Calculated properties

Formula, Symmetry, Case, Theory, Result
NbWSeTe3, #156, -, r2SCAN-L, electronic DOS in a window of about ±0.2 eV centered on the Fermi energy 0.613 states/eV per atom
C54 TiSi2, -, uniaxial strain ∥ [100]: +1.2%, rSCAN, electronic DOS in a window of about ±0.2 eV centered on the Fermi energy 0.345 states/eV per atom
Ta2AuZn, #123, -, HSE06, electronic DOS in a window of about ±0.2 eV centered on the Fermi energy 0.431 states/eV per atom; mean Fermi velocity ⟨vF⟩ 7.213 10⁵ m/s; GH 78.91 GPa; Young's modulus (Voigt–Reuss–Hill average) 206.8 GPa; c11 313.7 GPa; c12 87.35 GPa
IrPd2NiGe2, #115, -, AM05, electronic DOS in a window of about ±0.2 eV centered on the Fermi energy 0.373 states/eV per atom
WMoO4, Cmmm, -2.25% uniaxial strain along [001], LDA, electronic DOS in a window of about ±0.2 eV centered on the Fermi energy 0.259 states/eV per atom
MoAl, P63/mmc, -, optB88-vdW, electronic DOS in a window of about ±0.2 eV centered on the Fermi energy 0.686 states/eV per atom; mean Fermi velocity ⟨vF⟩ 5.672 10⁵ m/s
VNiSi, #12, cell parameters taken from TaNiSi, PBEsol, electronic DOS in a window of about ±0.2 eV centered on the Fermi energy 0.827 states/eV per atom; orientationally averaged unscreened plasma frequency 2.907 eV; orientationally averaged ρλ figure of merit 14.40 10⁻¹⁶ Ω m²
MgHf4InN2, #187, -, PBEsol, electronic DOS in a window of about ±0.2 eV centered on the Fermi energy 0.414 states/eV per atom; GH 84.35 GPa; Young's modulus (Voigt–Reuss–Hill average) 209.4 GPa; c11 260.9 GPa; c12 63.53 GPa; c13 89.16 GPa